DFT results

With HSE06, we obtain for selenium at the oxygen position in alpha-quartz silicon(IV) oxide [P3221] (charge +1, spin 1/2, about C1 symmetry, nucleus: O with 2 Si at 1.59 to 1.64 Å, 3.0 Å from the atom with the most spin) a Fermi contact hyperfine coupling a_iso of ¹⁷O of -1.58 MHz, an anisotropic ¹⁷O hyperfine coupling constant b (A∥ = a + 2b) of -3.81 MHz, a ¹⁷O quadrupole coupling constant of -5.33 MHz, an EFG asymmetry (V_xx − V_yy)/V_zz of 0.23, a Voronoi spin population of the atom of 0.022 electrons and a l = 1 component of the spin population in the atom's PAW sphere of 0.017 electrons.

With DD-PBE0 on HSE06 geometries, we obtain for aluminum at the lanthanum position in hexagonal lanthanum sesquioxide (charge -1, spin 1/2, about Cs symmetry, nucleus: O with 4 La at 2.32 to 2.43 Å, 2.43 Å from the atom with the most spin, mean of 2 alike) (remark: the cell is far too small for this state) a Fermi contact hyperfine coupling a_iso of ¹⁷O of -1.95 MHz, an anisotropic ¹⁷O hyperfine coupling constant b (A∥ = a + 2b) of -3.90 MHz, a ¹⁷O quadrupole coupling constant of 0.94 MHz and a Voronoi spin population of the atom of 0.075 electrons.

Calculations on boron in an interstitial position in baddeleyite-type hafnium(IV) oxide (charge 0, spin 1/2, about C1 symmetry, nucleus: O with 1 B at 1.50 Å and 3 Hf at 2.11 to 2.35 Å, 1.5 Å from the atom with the most spin) with DD-PBE0 on HSE06 geometries (remark: this charge is never the stable one) yield a Fermi contact hyperfine coupling a_iso of ¹⁷O of -25.3 MHz, an anisotropic ¹⁷O hyperfine coupling constant b (A∥ = a + 2b) of -10.2 MHz and a Voronoi spin population of the atom of 0.073 electrons.

Calculations on Sb on Ga's site in InGaZnO4 [P2/m] (Ga and Zn ordered in rows, charge +1, spin 1/2, about Cs symmetry, nucleus: O with 1 Sb at 2.02 Å and 3 In at 2.25 to 2.27 Å, 2.02 Å from the atom with the most spin) with PBEsol on HSE06 geometries (remark: this charge is never the stable one) yield a Fermi contact hyperfine coupling a_iso of ¹⁷O of -74.1 MHz, an anisotropic ¹⁷O hyperfine coupling constant b (A∥ = a + 2b) of -12.7 MHz, a ¹⁷O quadrupole coupling constant of -3.60 MHz and a Voronoi spin population of the atom of 0.086 electrons.

With PBEsol on HSE06 geometries, we obtain for hydrogen in an interstitial position paired with fluorine at the oxygen position in α-aluminum(III) oxide [R-3c] (charge -1, spin 1/2, about C1 symmetry, nucleus: O with 4 Al at 1.79 to 2.06 Å, 1.88 Å from the atom with the most spin) (remark: this charge is never the stable one) a Fermi contact hyperfine coupling a_iso of ¹⁷O of -190 MHz, an anisotropic ¹⁷O hyperfine coupling constant b (A∥ = a + 2b) of -10.7 MHz, a ¹⁷O quadrupole coupling constant of 1.76 MHz and a Voronoi spin population of the atom of 0.091 electrons.

Calculations on a vacancy on the oxygen sublattice paired with a vacancy on the oxygen sublattice in ordered Hf0.5Zr0.5O2 [Pc] (polar orthorhombic phase, Hf and Zr in alternate (001) planes, charge -1, spin 1/2, on the O site with 2 Hf and 2 Zr at a mean 2.19 Å and the O site with 2 Hf and 2 Zr at a mean 2.19 Å, about C1 symmetry, nucleus: O with 2 Hf at 2.04 to 2.13 Å and 1 Zr at 2.16 Å, 3.22 Å from the atom with the most spin) with HSE06 (remark: this charge is never the stable one) yield a Fermi contact hyperfine coupling a_iso of ¹⁷O of -8.02 MHz, an anisotropic ¹⁷O hyperfine coupling constant b (A∥ = a + 2b) of -1.85 MHz, a ¹⁷O quadrupole coupling constant of 1.36 MHz, an EFG asymmetry (V_xx − V_yy)/V_zz of 0.69, a Voronoi spin population of the atom of 0.027 electrons and a local s-channel spin population (PAW-sphere projection) of 0.001 electrons.

Calculations on a vacancy on the oxygen sublattice paired with aluminum at the titanium position in rutile (titanium(IV) oxide) (charge +2, spin 1/2, about C1 symmetry, nucleus: O with 2 Ti at 1.86 to 2.12 Å and 1 Al at 1.89 Å, 2.58 Å from the atom with the most spin) with r2SCAN on HSE06 geometries (remark: in a test radical the isotropic part was over 25% off the all-electron value) yield a Fermi contact hyperfine coupling a_iso of ¹⁷O of -9.45 MHz and an anisotropic ¹⁷O hyperfine coupling constant b (A∥ = a + 2b) of -6.83 MHz.

With r2SCAN on HSE06 geometries, we obtain for copper at the zirconium position in monoclinic zirconium(IV) oxide (charge -2, spin 1/2, about C1 symmetry, nucleus: O with 1 Cu at 1.94 Å and 2 Zr at 2.01 to 2.11 Å, 1.94 Å from the atom with the most spin) (remark: in a test radical the isotropic part was over 25% off the all-electron value) a Fermi contact hyperfine coupling a_iso of ¹⁷O of -48.4 MHz and an anisotropic ¹⁷O hyperfine coupling constant b (A∥ = a + 2b) of -14.1 MHz.

Calculations on nitrogen at the oxygen position paired with copper at the zinc position in wurtzite zinc monoxide (charge 0, spin 1, about C1 symmetry, nucleus: O with 3 Zn at 1.97 to 1.98 Å and 1 Cu at 1.98 Å, 1.98 Å from the atom with the most spin) with r2SCAN on HSE06 geometries (remark: in a test radical the isotropic part was over 25% off the all-electron value) yield a Fermi contact hyperfine coupling a_iso of ¹⁷O of -17.7 MHz and an anisotropic ¹⁷O hyperfine coupling constant b (A∥ = a + 2b) of -7.79 MHz.